First-principles data

Within r2SCAN+rVV10, a film of RuAl(100) (Pm-3m) on TiAlN2(001) (P4/mmm) [rock salt (100)] is found to have a work of separation of 6.47 J/m², a shortest distance across of 2.12 Å and a contact potential of 2.68 eV.